Within HSE06, antifluorite Rb2O is found to have a theoretical min. direct gap of 3.50 eV and a theoretical band-gap energy (incl. SOC) of 2.77 eV.

ZnIn2P4S12 in P2 was studied in r²SCAN+rVV10, where its net magnetization equals 0.00 μ_B/atom.

The (12-1) surface of PbThO4 in C2/c was studied in r²SCAN+rVV10, where its semi-local DFT ionization potential (IP) equals 6.88 eV and its electron affinity χ from a semilocal functional equals 4.81 eV.

AlGa2BaLiN4 in P42/m was studied in r²SCAN+rVV10, where its bulk modulus K equals 131 GPa.

Within r2SCAN, Ga4ZnMgTe8 in P-4 is found to have a net magnetization of 0.00 μ_B/atom.

A neutral C vacancy in TaScC2 in R-3m was studied in r2SCAN, where its change in total cell magnetization due to one vacancy equals 0.00 Bohr magnetons.

Within r²SCAN+rVV10, AlIrSr in P4/nmm is found to have a net magnetization of 0.00 μ_B/atom.

the Al2AgNaSe4 (1 0 1) surface in I-4 (against: water) was studied in band alignment (HSE06, as a correction to r²SCAN+rVV10) (remark: from the mean of two faces 1.0 eV apart), where its HSE06 driving force for photocatalytic H₂ evolution at pH 7 equals 0.73 eV, its VBM offset below the O₂/H₂O redox level at pH 7 (HSE06) equals 0.89 eV and its HSE06 limiting driving force for water splitting at pH 7 on the most stable surface equals 0.73 eV.

Within r2SCAN, ScYLa2O6 in P21/c is found to have a formation energy per atom of -3.78 eV atom⁻¹.

FePd8 in I4/mmm was studied in r2SCAN, where its mean atomic volume equals 14.7 Å³ per atom.

Ni5O6 in C2/m was studied in HSE06, where its net magnetization equals 0.00 μ_B/atom.

Within r²SCAN+rVV10, TiCdLi2Te4 in I-42m is found to have a bulk modulus K of 29 GPa.

the Ta2CaN2 (0001) surface in R-3m was studied in r2SCAN, where its surface formation energy equals 1.70 J/m².

Within an optimally tuned hybrid, Be2CO4 in R-3 is found to have a theoretical band gap Eg of 11.19 eV.

Within r²SCAN+U, Cr3Sb5O16 in Cc is found to have a modulus of rigidity of 102 GPa and a Young's modulus of 257 GPa.

BaMg2Sb2 in P-3m1 was studied in HSE06, where its theoretical min. direct gap equals 2.11 eV and its theoretical band-gap energy (incl. SOC) equals 1.14 eV.

Sr4Tl2O7 in Cmcm was studied in r2SCAN, where its mean atomic volume equals 16.1 Å³ per atom.

Within r²SCAN+rVV10, (CO2)5(BCl3) in P1 is found to have a mass per unit volume of 1.65 g/cc, an energy relative to competing phases of 23 meV per atom and an energy of cohesion of 5.38 eV atom⁻¹.

Ni2Cu2Zn3Ge in Pn-3m was studied in r²SCAN+rVV10, where its formation energy per atom equals -0.14 eV atom⁻¹.

Within vdW-DF3-opt2, ZrBaSe3 in Pnma is found to have a mass per unit volume of 5.73 g/cc and an energy relative to competing phases of -33 meV per atom.

Within r2SCAN, interstitial He in Hf2Sc3N in P63/mmc is found to have a He binding energy (one added atom) of -1.85 eV, an excess volume of the cell with one added He atom over the pristine cell of 6.8 Å^3 and a Δμ_tot of the cell upon incorporation of a single He atom of -2.05 Bohr magnetons.

HfZrBeGe3Se in Cmcm was studied in r2SCAN, where its theoretical band gap Eg equals 0.00 eV.

Within r2SCAN, GaY4N3 in P63/mmc is found to have a bulk modulus K of 123 GPa.

Ba3Sb2O8 in R-3m was studied in HSE06, where its theoretical band gap Eg equals 4.64 eV.

Within r²SCAN+rVV10, the ReTe3 (1 0 1) surface in I4mm is found to have a surface formation energy of 0.10 J/m².

Within r2SCAN, Ca2BiVO6 in Cmc21 is found to have a theoretical band gap Eg of 3.26 eV.

Within r²SCAN+rVV10, Mo3Zn2O8 in P63mc is found to have a mass per unit volume of 6.42 g/cc, an energy relative to competing phases of -33 meV per atom and an energy of cohesion of 5.44 eV atom⁻¹.

Zr10ON10 in P1 was studied in r2SCAN, where its bulk modulus K equals 234 GPa.

The (110) surface of Co16Si7BP8 in P1 (no spin) was studied in r2SCAN, where its surface formation energy equals 2.15 J/m².

The (001) surface of Sr3Ge2O7 in I4/mmm was studied in r2SCAN, where its surface formation energy equals 0.66 J/m².

Within PBEsol, the Mo3Ta2Mg2N8 (1 0 2) surface in Cmc21 (remark: may be polar) is found to have a surface formation energy of 2.57 J/m².

Within r2SCAN, the (111) surface of In2Rh2O7 in Fd-3m (slab: large) is found to have a ΔE_O* (r2SCAN) of 2.14 eV, a DFT-r2SCAN OOH adsorption energy of 3.13 eV and a ΔE(O*) − ΔE(OOH*) computed with r2SCAN of -0.99 eV.